L10 GaTi in P4/mmm / DFT-r2SCAN / volume 15.4 Å³ per atom
FeMgNiSe4Sn in Pma2 / r2SCAN+rVV10 / volume 21.8 Å³ per atom
CuCr2S3Br in R-3m / r2SCAN+rVV10 / volume 18.1 Å³ per atom
CSi3Ti5 in P6_3/mcm / DFT-r2SCAN / volume 13.8 Å³ per atom
CoCu2Se3 in Cm / r2SCAN+rVV10 / volume 19.1 Å³ per atom
CrHo2O2S4 in P2_1/m / r2SCAN+rVV10 / volume 18.6 Å³ per atom
BrHOSn in R3m / r2SCAN+rVV10 / volume 19.8 Å³ per atom
Si2TiW3 in P4mm / DFT-r2SCAN / volume 14.7 Å³ per atom